Calculated properties

SnZnTi₆ [P4/mmm] (-3% [001] uniaxial strain) was studied in DFT-PBEsol, where its density of states within about 0.4 eV of the Fermi level equals 1.294 states/eV per atom, its energy relative to the unstrained cell equals 3.039 meV/atom and its uniaxial stress, positive in tension equals -1.677 GPa.
Ni₅CoS₈ [F4̄3m] (+1.6% [110] uniaxial strain) was studied in PET-MAD-S 1.6 (machine-learned potential), where its energy relative to the unstrained cell equals 1.706 meV/atom and its uniaxial stress, positive in tension equals 2.301 GPa.
Cd₈S₅SeTe₂ [P2/m] was studied in DFT-r2SCAN, where its mean distance from the Cd site to its 6 nearest neighbours equals 2.832 Å.
Within PBEsol+D3, Zn₄S₂SeTe [P3m1] (remark: doubtful: it includes the strain energy of another functional's geometry) is found to have a formation energy of -0.6 eV/atom.